Simulation summary

Fe$_2$Co$_3$NiPd$_2$ in No. 2 by HSE06 → magnetic moment 1.71 Bohr magnetons per atom
RhPdZnGa, (110) film, thickness ~8 Å, Al replacing the outermost Ga atoms by PBEsol (remark: doubtful) → density of states within about 0.2 eV of the Fermi energy 0.381 states/eV per atom
ZrTiSnS6 in P3m1, neutral H interstitial, 36-atom cell, from the pure elements by PET-OMat-S (machine-learned potential) (remark: doubtful: it includes the strain energy of another functional's geometry) → defect formation energy 1.39 eV
Co$_3$CuAl$_4$ in No. 123 by PBEsol → enthalpy of formation -0.53 eV/atom
VTe2 in P-6m2 by r2SCAN+D3(BJ) → density of states within about 0.4 eV of the Fermi energy 0.404 states/eV per atom, spin polarization near the Fermi level 59.86 %, largest atomic spin magnetic moment 1.363 μ_B
MgBeSnPbP$_4$ in No. 82 by HSE06 → calculated density 4.427 g/cc, mean nearest-neighbour distance 2.334 Å, a 5.610 Å, length of lattice vector c 11.52 Å, Sn–neighbour distance averaged over the 4 closest atoms 2.534 Å, Pb–neighbour distance averaged over the 4 closest atoms 2.587 Å
UNCl(1 0 0) surface in No. 129, 15.3 Å thin film by PBEsol+SOC (remark: doubtful) → density of states within about 0.2 eV of the Fermi energy 1.569 states/eV per atom
Hg$_3$Zn$_5$S$_4$Te$_4$ in No. 6, neutral Hg$_{i}$, 32-site supercell, all Δμ = 0 relative to the elemental phases by PBEsol → defect formation energy 1.89 eV